Calculated properties

At the hybrid DFT (HSE06) level, Bi substituting for Hf (Bi_Hf) in monoclinic hafnium(IV) oxide (space group P21/c, no. 14) (charge 0, spin 1/2, about C1 symmetry, nucleus: O with 3 Hf at 2.15 to 2.23 Å and 1 Bi at 2.29 Å, 2.29 Å from the atom with the most spin) (remark: this charge is never the stable one) shows a principal ¹⁷O hyperfine value (smallest in size) of -11.0 MHz, a principal ¹⁷O hyperfine value (middle in size) of -11.0 MHz, a principal ¹⁷O hyperfine value (largest in size) of -56.0 MHz and a core-polarization part of the isotropic ¹⁷O hyperfine coupling of 12.4 MHz. According to hybrid DFT (HSE06), Fe on Ti's site in rutile TiO2 (space group P42/mnm) (charge -1, spin 5/2, about D2h symmetry, nucleus: O with 2 Ti at 1.90 to 1.92 Å and 1 Fe at 2.00 Å, 2.0 Å from the atom with the most spin, mean of 4 alike) has a principal ¹⁷O hyperfine value (smallest in size) of -7.99 MHz, a principal ¹⁷O hyperfine value (middle in size) of -9.15 MHz, a principal ¹⁷O hyperfine value (largest in size) of -15.4 MHz and a core-polarization part of the isotropic ¹⁷O hyperfine coupling of 2.81 MHz. According to hybrid DFT (HSE06), Ru substituting for Zr (Ru_Zr) in m-zirconium(IV) oxide (charge +2, spin 1, about C1 symmetry, nucleus: O with 1 Ru at 2.03 Å and 3 Zr at 2.23 to 2.40 Å, 2.03 Å from the atom with the most spin) (remark: the ground state is unsure) has a principal ¹⁷O hyperfine value (smallest in size) of 5.30 MHz, a principal ¹⁷O hyperfine value (middle in size) of -5.35 MHz, a principal ¹⁷O hyperfine value (largest in size) of -16.0 MHz and a core-polarization part of the isotropic ¹⁷O hyperfine coupling of 4.99 MHz. According to hybrid DFT (HSE06), antisite O on the N sublattice complexed with antisite N on the O sublattice (O_N–N_O) in disilicon dinitride oxide (space group Cmc21, no. 36) (charge -1, spin 1/2, about C1 symmetry, nucleus: O with 2 Si at 1.62 Å, 3.5 Å from the atom with the most spin) (remark: this charge is never the stable one) has a principal ¹⁷O hyperfine value (smallest in size) of -5.91 MHz, a principal ¹⁷O hyperfine value (middle in size) of -5.95 MHz, a principal ¹⁷O hyperfine value (largest in size) of -10.2 MHz and a core-polarization part of the isotropic ¹⁷O hyperfine coupling of 0.81 MHz.